Task: estimate the DFT (r2SCAN) result for O on N's site next to O on N's site in wurtzite AlN (P63mc) (charge -2, C1 symmetry, atom: the defect's O with the shorter distance to its nearest Al, with 3 Al as neighbours).
Answer: maximum eigenvalue of the atom's 3×3 on-site Hessian block (all other atoms frozen) 37.0 eV/Å², on-site force constant along the intermediate principal axis (all other atoms fixed) 21.3 eV/Å² and on-site force constant along the softest direction (all other atoms fixed) 4.51 eV/Å²

Task: estimate the r²SCAN+rVV10 result for the etch step (*Ge)(*GeH)2GeH + Br(g) → (*Ge)(*GeH)2Ge• + HBr(g) (Br• taking H) on hydrogen-terminated germanium (110) with one Ge-H bond per top-layer atom (1.36 nm² cell) (remark: other bonds change too; the etchant has already bound at the start; the saddle covers only a later part of the step; the saddle may be that of another motion; without the halogen atom's spin-orbit coupling).
Answer: zero-point vibrational energy (ZPVE) contribution to the transition state energy relative to isolated reactants 0.00 eV